Calculated properties

Compound & Space group & Theory & Volume [Å³ per atom] \\
\hline
N3 Ta1 Zr2 & Immm & GGA-PBEsol & 11.3 \\